{"compound": "CrAu5", "space_group": "Cmmm", "system": "-3.6% [010] uniaxial strain", "method": "AM05", "average DOS within approximately ±0.2 eV of the Fermi level [states/eV per atom]": 0.427, "spin polarization around the Fermi energy [%]": 2.97, "largest on-site spin moment [Bohr magnetons]": 3.561}
{"compound": "Sc6PtS2", "space_group": "P-62m", "method": "r2SCAN", "computed E_gap [eV]": 0.0}
{"compound": "Hf2NbVN4", "space_group": "P-1", "system": "P-1 site ordering, fraction of unlike pairs = 80%", "method": "HSEsol", "average DOS within approximately ±0.4 eV of the Fermi level [states/eV per atom]": 0.117}
{"compound": "In2GaBP4", "space_group": "I-42m", "method": "PET-OMAD-S (machine-learned potential)", "average volume per atom [Å³ per atom]": 20}
{"compound": "PuIr3B2", "space_group": "P6/mmm", "method": "PBEsol", "unit cell dimension a [Å]": 5.618, "cell length c [Å]": 2.893, "crystallographic density Dx [g/cm³]": 17.69, "average nearest-neighbor distance ⟨dNN⟩ [Å]": 2.293, "shortest center-to-vertex distance in the B coordination polyhedron [Å]": 2.173, "longest B–X distance (X = first-shell neighbor) [Å]": 2.173}
{"compound": "dibismuth tritelluride", "space_group": "I41md", "method": "PBEsol", "heat of formation [eV per atom]": 0.0, "observed": "Bi2Te3 (R-3m): formation enthalpy = -18.75 kcal/mol (298 K, thermochemical measurement)"}
{"compound": "AuNi2VS4", "space_group": "P-42m", "system": "on the lattice of AgNi2VS4", "method": "HSE06", "remark": "doubtful", "computed E_gap [eV]": 0.5}
{"compound": "C6H6Se4", "space_group": "P21", "system": "P = 2 GPa", "method": "r²SCAN+D3(BJ)", "computed E_gap [eV]": 0.8}
{"compound": "Zr2Te", "space_group": "P63/mmc", "system": "keeping the Ti2Te lattice", "method": "BLYP", "average DOS within approximately ±0.2 eV of the Fermi level [states/eV per atom]": 0.466}
{"compound": "KAlSe2", "space_group": "I4/mcm", "system": "(001) plane strained biaxially by +2.4%, remaining dimensions unchanged", "method": "HSE06", "average nearest-neighbor distance ⟨dNN⟩ [Å]": 2.619, "shortest center-to-vertex distance in the K coordination polyhedron [Å]": 3.218, "longest K–X distance (X = first-shell neighbor) [Å]": 3.538}
{"compound": "C18H12N4", "space_group": "P-1", "method": "rVV10", "remark": "doubtful", "electron band mass [m₀]": 1.33}
{"compound": "C6F4BrNO", "space_group": "P21", "method": "rVV10", "lowest optical phonon frequency at Γ (imaginary shown as negative) [cm^-1]": 27.53}